Simulation summary

formula & space group & system & method & result \\
\hline
Zr$_2$Ru$_3$OsSi$_2$ & R3m & - & r²SCAN & formation energy per atom -0.71 eV/atom \\
Al2SbAs & P-4m2 & neutral Al vacancy & r²SCAN+rVV10 & ΔM$_{tot}$ per vacancy 0.00 μ_B \\
Li6O2Te & Pmmn & - & HSE & average volume per atom 15.0 Å3/atom \\
Lu2Mg3O6 & C2/c & - & r²SCAN & compression modulus 124 GPa \\
Ba$_2$GaHfO$_5$F & I4mm & - & r²SCAN & theoretical density 7.48 g/cm^3; formation energy ΔE$_{cp}$ relative to the most competing phases 81 meV atom⁻¹; cohesive energy 6.07 eV/atom \\
CuScO$_3$ & P6$_3$/mmc & - & r²SCAN+U & theoretical density 4.84 g/cm^3; electronic DOS g(E$_F$) 0.124 per eV per atom \\
Mg$_{13}$Cu$_{15}$Be$_5$ & P3m1 & - & GGA-PBEsol & theoretical density 4.73 g/cm^3; formation energy ΔE$_{cp}$ relative to the most competing phases 29 meV atom⁻¹; electronic DOS g(E$_F$) 0.32 per eV per atom \\
YZn$_3$P$_3$ & P6$_3$/mmc & - & HSE & calculated direct band gap 1.97 eV; calculated electronic band gap E$_g$ with SOC included 0.78 eV \\